DFT results

Formula & System & Theory & Remark & Result \\
\hline
OH-covered amorphous SiO2 (4.1 nm⁻²) & etch step (*O)2SiF2 + HCl(g) + H2O(g) → (*O)SiClF2 + *OH + H2O(g) (HCl breaking the Si-O back bond, with H2O as the proton's relay; once the site has reacted with 1 HF), initial bond lengths at one Si site: Si–F 1.57 and 1.58 Å, Si–O 1.59 and 1.61 Å, cell area 1.45 nm² & r2SCAN+rVV10 & this method missed its lab check on barriers; one patch of a glass that a learned potential made; one site of one small amorphous model; the surface is metastable, as it has a lower form & reaction barrier with respect to the adsorbed reactant 0.90 eV; ΔETS (relative to the separated reactants) -0.33 eV; reverse barrier from the adsorbed products 0.20 eV; overall barrier height with desorption, max(Ej − Ei) for state j after state i 1.21 eV \\
H-terminated Si(001)-(2×1) except at the reaction site & reaction SbH3(g) → SbH2* + H* (dissociative adsorption) at the two atoms of one dimer (bare Si and bare Si), periodic surface cell, 2.36 nm² & HSE06-D3(BJ)//r2SCAN+rVV10 & r2SCAN+rVV10 missed its lab check on barriers & activation energy with respect to the adsorbed reactant 0.46 eV; energy of the transition state above the separated reactants -0.54 eV; Ea,rev 2.37 eV \\